Task: estimate the rev-vdW-DF2 result for the band of the N-C stretch of CH2 bonded to C and N (mixed with the N-C stretch of CH3 bonded to N; the higher in wavenumber of 2 such; 3 modes per cell) at the reacting site after the step Si-H* + Hf(NEtMe)4 → Si-Hf(NEtMe)3* + HNEtMe on hydrogen-terminated silicon (100)-(2×1) with one hydrogen atom at each end of every dimer (slab model with a cell area of 1.2 nm²) (remark: the product may have lower forms).
Answer: ω_harm (intensity-weighted mean) 1154 1/cm

Q: What does HSE06 on r2SCAN geometries give for rutile GeO2 (P42/mnm) with Nb on 4.17% of the Ge sites (1.5×10²¹ cm⁻³) (periodic array of neutral dopants, at the undoped r2SCAN lattice, no spin-orbit coupling) (remark: not checked against measurements)?
A: The calculated mean energy of the majority-spin Nb d level in the gap above the valence band edge is 2.53 eV, the calculated lower band edge of the majority-channel Nb d gap level with respect to the VBM is 2.53 eV, the calculated E_top of the majority-spin Nb d gap level − E_VBM is 2.54 eV, the filling of the majority-spin niobium d level in the gap is 100 % and the Nb-projected weight of the spin-majority Nb d gap state is 80 %.

Task: estimate the RPBE result for a sulfur adatom on osmium (0001) (remark: not checked against measurements).
Answer: energy of adsorption from the free atom (negative for stable adsorption) -5.275 eV

Task: estimate the harmonic transition-state theory on r2SCAN+rVV10//rev-vdW-DF2 result for the reaction Si3H8* → SiH3SiHSiH3* + H* on Si-terminated NbSi2(10-12) precovered with 9.1 Cl per nm² (1.53 nm² cell) (remark: the same calculation in rev-vdW-DF2 missed its lab check on clean surfaces' barriers; the surface itself rearranges; an adsorbed state may be short-lived; it may split as it lands; the layer has a lower arrangement that the search missed; the barrier may be too high, as the path starts above the reactants' lowest state; the layer rearranges into a higher form than its reference, and a lower one may exist; the search may have missed a lower arrangement of the layer; may include a further rebuilding of the surface).
Answer: log₁₀ of the forward rate constant k_f (s⁻¹) at 200 °C -10.8, log₁₀ of the forward rate constant k_f (s⁻¹) at 300 °C -6.9 and log₁₀ of the forward rate constant k_f (s⁻¹) at 400 °C -4.1

Q: What does PBEsol ΔSCF on HSE06 geometries give for a Si atom (bonded to 1 H at 1.48 Å, 1 N at 1.80 Å and 2 Si at 2.41 to 2.47 Å; bonded to the added H; 0.5 Å into the Si from the interface) at interstitial H (charge -1; 1.0 Å into the Si from the interface) in a stack of Si3N4 on Si(001) (remark: atoms' shifts narrowly missed their lab check; one small model of the interface; the frozen core made Si's shifts 12% too large in test molecules)?
A: The Si 2p binding energy shift with respect to the average in the interior of defect-free silicon is 0.08 eV, the initial-state Si 2p CLS vs. the mean line of the defect-free Si interior is -0.24 eV and the Si 2p BE shift due to core-hole screening, relative to the mean line inside the Si in the absence of the defect is 0.32 eV.

Q: What does PBEsol give for tetragonal (P42/nmc) Hf0.5Zr0.5O2 with Sc on 3.12% of the cation sites and F on 1.56% of the anion sites (stress-free, one quasi-random Zr16Hf15ScO63F cell) (remark: the same calculation in r2SCAN+rVV10 missed its lab check)?
A: The energy difference from the polar Pca2_1 phase, E − E(Pca2_1) is 53.4 meV per formula unit.

Q: What does transition-state theory on rev-vdW-DF2//r2SCAN+rVV10 give for the reaction N-H* + [Cu(iPr-amd)]2 → N-Cu2(iPr-amd)* + HiPr-amd (first ligand exchange; iPr-amd = N,N'-diisopropylacetamidinato) on β-Si3N4(0001) with respective NH2 and NH surface densities of 6.0 and 6.0 nm⁻² (computational cell spanning 1.50 nm^2) (remark: r2SCAN+rVV10 missed its lab check on barriers; crowded by its periodic images; the products lie above the transition state)?
A: The log10(k_f/s⁻¹) at 100 °C starting from the adsorbed pre-reaction complex is 1.9, the log10(k_f/s⁻¹) at 200 °C starting from the adsorbed pre-reaction complex is 4.2, the log10(k_f/s⁻¹) at 300 °C starting from the adsorbed pre-reaction complex is 5.7 and the log10(k_f/s⁻¹) at 400 °C starting from the adsorbed pre-reaction complex is 6.8.

Q: What does PBEsol ΔSCF on r2SCAN+rVV10 geometries give for a surface In atom (bonded to 5 O, and to O of the adsorbate; 1.2 Å below the adsorbate-free surface's top heavy atom; one of 2 alike) beside intact adsorbed hexafluoroacetylacetone (enol) on uncovered (111) face of In2O3 in its bixbyite form (surface coverage 0.56 nm⁻²) (remark: its lab check passed, but had no case like this; its calibration, in a metal, may not carry over)?
A: The In 3d5/2 core-level binding energy (CLBE, from the surface's pre-adsorption vacuum level, aligned to one measured peak) is 449.42 eV.